Simulation summary

Formula & System & Theory & Remark & Result \\
\hline
WF6* + SiCl3* → WF5* + SiCl3F* step on the (112) surface of tetragonal WSi2 with Si termination & - & optB88-vdW//rev-vdW-DF2 & this method puts whole depositions too far uphill & reaction energy with each species adsorbed separately 0.06 eV \\
the gas-phase dissociative ionization e⁻ + AlFI2 → AlFI + I⁺ + 2 e⁻ & - & PBE0-D3(BJ)//ωB97X-D3(BJ) & not checked against measurements & thermochemical threshold at 0 K 13.70 eV \\
gaseous SnFI & name: fluoroiodotin & ωB97M-V//ωB97X-D3(BJ) & - & proportion of I 5p character in the vertically ionised molecular orbital 69 %; proportion of Sn 5s character in the vertically ionised molecular orbital 14 %; proportion of Sn 5p character in the vertically ionised molecular orbital 11 %; proportion of F 2p character in the vertically ionised molecular orbital 4 %; root-mean-square orbital radius r_rms of the electron removed by vertical ionization 2.1 Å \\
ligand-exchange intermediate for In(CH3)3(g) + Al(C2H5)3(g) → In(C2H5)(CH3)2(g) + Al(C2H5)2(CH3)(g) & S = 0, new bonds formed and old bonds not yet broken & ωB97X-D3(BJ) & - & Al-C bond distance (bond that forms during the reaction) 2.12 Å; Mayer bond order of the new Al–C bond made by the reaction 0.70 \\